DFT results

Crystal  Symmetry  System  experiment  Theory  Remark  Result
barium aluminum tantalate  Fm-3m  -  -  PBEsol  -  mean electron mass 0.84 electron masses
ordered Si0.375Ge0.625  Cm  (001) plane strained biaxially by +1.5%  -  r2SCAN  -  volume 22.1 Å³ per atom
CrTiPSb  P3m1  P = 2 GPa  -  SevenNet-l3i5 (machine-learned potential)  -  volume 16.6 Å³ per atom
Sn4SSeTe6  Pm  -  -  r2SCAN+rVV10  doubtful: it includes the strain energy of another functional's geometry  energy of formation -0.18 eV per atom
titanium mononitride  Fm-3m  fixed ZrN cell  unstrained TiN (B1, Fm-3m): Debye temperature 636 K (calorimetric, computed per mole of metal atoms, not per mole of all atoms, low-temperature specific heat); unstrained TiN (cubic, Fm-3m): Poisson's ratio 0.19  PBEsol  -  elastic constant C44 128.6 GPa; Poisson's ratio (Hill average) 0.129; longitudinal speed of sound in a polycrystal 6.843 km/s; transverse speed of sound in a polycrystal 4.465 km/s; elastic Debye temperature 640.2 K
NaBiO3  C2/m  -  -  SevenNet-0 (machine-learned potential)  without LO-TO splitting  top optical phonon 529 cm⁻¹
PbCdSe2  R-3m  -  -  PBE  -  volume 26.6 Å³ per atom
Pb4Cd4S7Se  Cm  -  -  PET-OMat-S (machine-learned potential)  -  volume 30.3 Å³ per atom
YNb  P-6m2  -  -  PBEsol  -  elastic constant C13 60.16 GPa; elastic constant C33 174.9 GPa; elastic constant C44 21.92 GPa; Poisson's ratio (Hill average) 0.387; longitudinal speed of sound in a polycrystal 4.154 km/s; transverse speed of sound in a polycrystal 1.781 km/s
YPbPS  P4/mmm  -  -  RPBE  -  bulk modulus 65 GPa
ordered TaS1.5Se0.5  P3m1  -  -  optB88-vdW  -  density of states at the Fermi level 0.883 states/eV per atom
β-carborundum  -  [110] axis strained uniaxially by +1%  unstrained SiC (3C, F-43m): density 3.21 g/cm³  PBEsol  -  density 3.193 g/cm³; mean distance to the nearest neighbour 1.888 Å; shortest distance from C to its first shell of neighbours 1.888 Å; longest distance from C to its first shell of neighbours 1.895 Å; mean transverse strain -0.157 %